Calculated properties

We ran r2SCAN meta-GGA on intermetallic Pt₂InAl (#194) and found that its Pt-site Vzz is -14.4 ×10²¹ V/m² and its asymmetry parameter η of the Pt EFG tensor is 0.00. We ran r2SCAN+rVV10 on C₉H₆O₃OsTe (#14) and found that its Os-site Vzz is -34.5 ×10²¹ V/m², its asymmetry parameter η of the Os EFG tensor is 0.03, its magnitude of the Os quadrupole coupling constant is 718 MHz and its max. NQR freq. (Os) is 359 MHz. We ran r2SCAN meta-GGA on intermetallic Hf₂Ir₅Pt (#55) and found that its Pt-site Vzz is -2.86 ×10²¹ V/m² and its asymmetry parameter η of the Pt EFG tensor is 0.31. When Zr₅PtSb₃ (zirconium platinum antimonide) (#193) is calculated with r2SCAN meta-GGA, the Pt-site Vzz is 2.61 ×10²¹ V/m² and the asymmetry parameter η of the Pt EFG tensor is 0.00. We ran r2SCAN meta-GGA on MnPd6Au (P4/mmm) and found that its Au-site Vzz is 1.40 ×10²¹ V/m² and its asymmetry parameter η of the Au EFG tensor is 0.00. When RbLaHgSe₃ (rubidium lanthanum mercury selenide) (#63) is calculated with r2SCAN+rVV10, the Hg-site Vzz is -19.8 ×10²¹ V/m², the asymmetry parameter η of the Hg EFG tensor is 0.26, the magnitude of the Hg quadrupole coupling constant is 185 MHz and the max. NQR freq. (Hg) is 93.7 MHz. We ran r2SCAN meta-GGA on intermetallic La₃AuZn (#63) and found that its Au-site Vzz is -2.17 ×10²¹ V/m², its asymmetry parameter η of the Au EFG tensor is 0.31, its magnitude of the Au quadrupole coupling constant is 28.7 MHz and its max. NQR freq. (Au) is 14.6 MHz. We ran r2SCAN meta-GGA on L10 PtZn (#123) and found that its Pt-site Vzz is -9.74 ×10²¹ V/m² and its asymmetry parameter η of the Pt EFG tensor is 0.00.